Q: What does r2SCAN+rVV10 shifted to the HSE06 gap give for Br2HgI2In4 (C2/m)?
A: The theoretical blueshift of the absorption onset from the bandgap is 0.84 eV, the direct absorption onset at α = 10 μm⁻¹ is 1.54 eV, the linear absorption coefficient (direct transitions, 589 nm) is 32 per μm and the photovoltaic efficiency limit of a 0.5 μm film from direct optical transitions is 0.5 %.

Q: What does r2SCAN shifted to the HSE06 gap give for Cu3S3TeV (R3m)?
A: The theoretical blueshift of the absorption onset from the bandgap is 0.51 eV, the direct absorption onset at α = 10 μm⁻¹ is 2.36 eV, the linear absorption coefficient (direct transitions, 589 nm) is 0.30 per μm and the photovoltaic efficiency limit of a 0.5 μm film from direct optical transitions is 14.5 %.

Q: What does r2SCAN shifted to the HSE06 gap give for Cr3GaMn2S8 (R-3m)?
A: The theoretical blueshift of the absorption onset from the bandgap is 0.46 eV, the direct absorption onset at α = 10 μm⁻¹ is 2.80 eV, the linear absorption coefficient (direct transitions, 589 nm) is 0.59 per μm and the photovoltaic efficiency limit of a 0.5 μm film from direct optical transitions is 18.9 %.

Q: What does r2SCAN+rVV10 shifted to the HSE06 gap give for C20H26N4O6S2 (P-1)?
A: The theoretical blueshift of the absorption onset from the bandgap is 0.01 eV, the direct absorption onset at α = 10 μm⁻¹ is 3.02 eV, the linear absorption coefficient (direct transitions, 589 nm) is 0.00 per μm and the photovoltaic efficiency limit of a 0.5 μm film from direct optical transitions is 4.3 %.

Q: What does r2SCAN+rVV10 shifted to the HSE06 gap give for LaPu2S6Tl3 (C2/m)?
A: The theoretical blueshift of the absorption onset from the bandgap is 0.09 eV, the direct absorption onset at α = 10 μm⁻¹ is 3.82 eV, the linear absorption coefficient (direct transitions, 589 nm) is 0.00 per μm and the photovoltaic efficiency limit of a 0.5 μm film from direct optical transitions is 7.3 %.

Task: estimate the r2SCAN+rVV10 shifted to the HSE06 gap result for BiCs2Tl (P21/m).
Answer: theoretical blueshift of the absorption onset from the bandgap 0.12 eV, direct absorption onset at α = 10 μm⁻¹ 1.43 eV, linear absorption coefficient (direct transitions, 589 nm) 29 per μm and photovoltaic efficiency limit of a 0.5 μm film from direct optical transitions 20.0 %

Q: What does r2SCAN+rVV10 shifted to the HSE06 gap give for C2H6TeSBr4 (P-1)?
A: The theoretical blueshift of the absorption onset from the bandgap is 0.09 eV, the direct absorption onset at α = 10 μm⁻¹ is 2.86 eV, the linear absorption coefficient (direct transitions, 589 nm) is 0.00 per μm and the photovoltaic efficiency limit of a 0.5 μm film from direct optical transitions is 8.8 %.

Task: estimate the r2SCAN+rVV10 shifted to the HSE06 gap result for Cl4HgPb2 (C2/m).
Answer: theoretical blueshift of the absorption onset from the bandgap 0.02 eV, direct absorption onset at α = 10 μm⁻¹ 3.32 eV, linear absorption coefficient (direct transitions, 589 nm) 0.00 per μm and photovoltaic efficiency limit of a 0.5 μm film from direct optical transitions 15.1 %

Task: estimate the r2SCAN shifted to the HSE06 gap result for IrSbTe (P21/c).
Answer: theoretical blueshift of the absorption onset from the bandgap 1.12 eV, direct absorption onset at α = 10 μm⁻¹ 1.93 eV, linear absorption coefficient (direct transitions, 589 nm) 18 per μm and photovoltaic efficiency limit of a 0.5 μm film from direct optical transitions 5.3 %

Q: What does r2SCAN+rVV10 shifted to the HSE06 gap give for Cl6LiTl3 (P21/c)?
A: The theoretical blueshift of the absorption onset from the bandgap is 0.37 eV, the direct absorption onset at α = 10 μm⁻¹ is 3.77 eV, the linear absorption coefficient (direct transitions, 589 nm) is 0.00 per μm and the photovoltaic efficiency limit of a 0.5 μm film from direct optical transitions is 6.2 %.

Task: estimate the r2SCAN+rVV10 shifted to the HSE06 gap result for Zr2Sb2S7 (Imm2).
Answer: theoretical blueshift of the absorption onset from the bandgap 0.09 eV, direct absorption onset at α = 10 μm⁻¹ 2.27 eV, linear absorption coefficient (direct transitions, 589 nm) 3.1 per μm and photovoltaic efficiency limit of a 0.5 μm film from direct optical transitions 27.0 %

Task: estimate the r2SCAN shifted to the HSE06 gap result for AlAtO6Pb (P312).
Answer: theoretical blueshift of the absorption onset from the bandgap 0.29 eV, direct absorption onset at α = 10 μm⁻¹ 2.16 eV, linear absorption coefficient (direct transitions, 589 nm) 8.6 per μm and photovoltaic efficiency limit of a 0.5 μm film from direct optical transitions 23.4 %

Task: estimate the r2SCAN+rVV10 shifted to the HSE06 gap result for Rb3Sc2SmTe6 (C2/m) (remark: 4f levels left out).
Answer: theoretical blueshift of the absorption onset from the bandgap 0.73 eV, direct absorption onset at α = 10 μm⁻¹ 2.55 eV, linear absorption coefficient (direct transitions, 589 nm) 0.00 per μm and photovoltaic efficiency limit of a 0.5 μm film from direct optical transitions 8.8 %

Q: What does r2SCAN+U shifted to the HSE06 gap give for F9O3V4 (P1)?
A: The theoretical blueshift of the absorption onset from the bandgap is 0.33 eV, the direct absorption onset at α = 10 μm⁻¹ is 3.00 eV, the linear absorption coefficient (direct transitions, 589 nm) is 0.00 per μm and the photovoltaic efficiency limit of a 0.5 μm film from direct optical transitions is 8.7 %.

Task: estimate the r2SCAN+rVV10 shifted to the HSE06 gap result for Ca2MnSe3 (Cmcm).
Answer: theoretical blueshift of the absorption onset from the bandgap 0.51 eV, direct absorption onset at α = 10 μm⁻¹ 3.32 eV, linear absorption coefficient (direct transitions, 589 nm) 0.00 per μm and photovoltaic efficiency limit of a 0.5 μm film from direct optical transitions 2.7 %

Task: estimate the r2SCAN+rVV10 shifted to the HSE06 gap result for Pd2Se3 (Pmmn).
Answer: theoretical blueshift of the absorption onset from the bandgap 0.74 eV, direct absorption onset at α = 10 μm⁻¹ 1.91 eV, linear absorption coefficient (direct transitions, 589 nm) 21 per μm and photovoltaic efficiency limit of a 0.5 μm film from direct optical transitions 14.5 %

Q: What does r2SCAN+U+rVV10 shifted to the HSE06 gap give for Br4In2V (Pbam)?
A: The theoretical blueshift of the absorption onset from the bandgap is 0.51 eV, the direct absorption onset at α = 10 μm⁻¹ is 2.82 eV, the linear absorption coefficient (direct transitions, 589 nm) is 1.2 per μm and the photovoltaic efficiency limit of a 0.5 μm film from direct optical transitions is 14.6 %.

Task: estimate the r2SCAN shifted to the HSE06 gap result for Ca2NiN2 (I4/mmm).
Answer: theoretical blueshift of the absorption onset from the bandgap 0.57 eV, direct absorption onset at α = 10 μm⁻¹ 3.22 eV, linear absorption coefficient (direct transitions, 589 nm) 0.00 per μm and photovoltaic efficiency limit of a 0.5 μm film from direct optical transitions 5.4 %

Task: estimate the r2SCAN+U shifted to the HSE06 gap result for Cl6CoCuRb2 (C2/m).
Answer: theoretical blueshift of the absorption onset from the bandgap 0.17 eV, direct absorption onset at α = 10 μm⁻¹ 2.47 eV, linear absorption coefficient (direct transitions, 589 nm) 0.00 per μm and photovoltaic efficiency limit of a 0.5 μm film from direct optical transitions 13.6 %

Task: estimate the r2SCAN shifted to the HSE06 gap result for Na5S4Tl (P21/m).
Answer: theoretical blueshift of the absorption onset from the bandgap 0.05 eV, direct absorption onset at α = 10 μm⁻¹ 2.96 eV, linear absorption coefficient (direct transitions, 589 nm) 0.00 per μm and photovoltaic efficiency limit of a 0.5 μm film from direct optical transitions 14.0 %

Task: estimate the r2SCAN shifted to the HSE06 gap result for MgO6RuTe (P42nm).
Answer: theoretical blueshift of the absorption onset from the bandgap 0.10 eV, direct absorption onset at α = 10 μm⁻¹ 3.24 eV, linear absorption coefficient (direct transitions, 589 nm) 0.00 per μm and photovoltaic efficiency limit of a 0.5 μm film from direct optical transitions 11.3 %

Q: What does r2SCAN+rVV10 shifted to the HSE06 gap give for Br5Cs2NbSe (I4mm)?
A: The theoretical blueshift of the absorption onset from the bandgap is 0.55 eV, the direct absorption onset at α = 10 μm⁻¹ is 3.08 eV, the linear absorption coefficient (direct transitions, 589 nm) is 0.00 per μm and the photovoltaic efficiency limit of a 0.5 μm film from direct optical transitions is 7.9 %.

Q: What does r2SCAN+rVV10 shifted to the HSE06 gap give for Hg2CdF8 (P-1)?
A: The theoretical blueshift of the absorption onset from the bandgap is 0.19 eV, the direct absorption onset at α = 10 μm⁻¹ is 2.10 eV, the linear absorption coefficient (direct transitions, 589 nm) is 11 per μm and the photovoltaic efficiency limit of a 0.5 μm film from direct optical transitions is 16.9 %.

Task: estimate the r2SCAN+rVV10 shifted to the HSE06 gap result for K2YbMgBi2 (P-4m2).
Answer: theoretical blueshift of the absorption onset from the bandgap 0.32 eV, direct absorption onset at α = 10 μm⁻¹ 1.50 eV, linear absorption coefficient (direct transitions, 589 nm) 16 per μm and photovoltaic efficiency limit of a 0.5 μm film from direct optical transitions 27.7 %

Q: What does r2SCAN shifted to the HSE06 gap give for Ir2NbSn2V (Pm)?
A: The theoretical blueshift of the absorption onset from the bandgap is 0.61 eV, the direct absorption onset at α = 10 μm⁻¹ is 1.97 eV, the linear absorption coefficient (direct transitions, 589 nm) is 37 per μm and the photovoltaic efficiency limit of a 0.5 μm film from direct optical transitions is 17.6 %.

Q: What does r2SCAN shifted to the HSE06 gap give for Ga2S5Sn2 (Pna21)?
A: The theoretical blueshift of the absorption onset from the bandgap is 0.09 eV, the direct absorption onset at α = 10 μm⁻¹ is 2.65 eV, the linear absorption coefficient (direct transitions, 589 nm) is 0.00 per μm and the photovoltaic efficiency limit of a 0.5 μm film from direct optical transitions is 13.5 %.

Task: estimate the r2SCAN+rVV10 shifted to the HSE06 gap result for RbGeP (Cm).
Answer: theoretical blueshift of the absorption onset from the bandgap 0.08 eV, direct absorption onset at α = 10 μm⁻¹ 3.04 eV, linear absorption coefficient (direct transitions, 589 nm) 0.00 per μm and photovoltaic efficiency limit of a 0.5 μm film from direct optical transitions 8.1 %

Q: What does r2SCAN+rVV10 shifted to the HSE06 gap give for K3Sm2ErTe6 (C2/m) (remark: 4f levels left out)?
A: The theoretical blueshift of the absorption onset from the bandgap is 0.91 eV, the direct absorption onset at α = 10 μm⁻¹ is 2.88 eV, the linear absorption coefficient (direct transitions, 589 nm) is 0.00 per μm and the photovoltaic efficiency limit of a 0.5 μm film from direct optical transitions is 4.6 %.

Q: What does r2SCAN+rVV10 shifted to the HSE06 gap give for ordered Hg0.5Zn0.5Se (Pnma)?
A: The theoretical blueshift of the absorption onset from the bandgap is 0.04 eV, the direct absorption onset at α = 10 μm⁻¹ is 2.50 eV, the linear absorption coefficient (direct transitions, 589 nm) is 5.1 per μm and the photovoltaic efficiency limit of a 0.5 μm film from direct optical transitions is 30.6 %.

Task: estimate the r2SCAN+rVV10 shifted to the HSE06 gap result for Al2BaTe4 (Cccm).
Answer: theoretical blueshift of the absorption onset from the bandgap 1.00 eV, direct absorption onset at α = 10 μm⁻¹ 3.48 eV, linear absorption coefficient (direct transitions, 589 nm) 0.00 per μm and photovoltaic efficiency limit of a 0.5 μm film from direct optical transitions 2.1 %

Q: What does r2SCAN+rVV10 shifted to the HSE06 gap give for AgK2S4Sb (Pnn2)?
A: The theoretical blueshift of the absorption onset from the bandgap is 0.28 eV, the direct absorption onset at α = 10 μm⁻¹ is 2.72 eV, the linear absorption coefficient (direct transitions, 589 nm) is 0.00 per μm and the photovoltaic efficiency limit of a 0.5 μm film from direct optical transitions is 13.9 %.

Task: estimate the r2SCAN+U+rVV10 shifted to the HSE06 gap result for CrI6Sb (C2).
Answer: theoretical blueshift of the absorption onset from the bandgap 0.24 eV, direct absorption onset at α = 10 μm⁻¹ 2.33 eV, linear absorption coefficient (direct transitions, 589 nm) 1.2 per μm and photovoltaic efficiency limit of a 0.5 μm film from direct optical transitions 23.0 %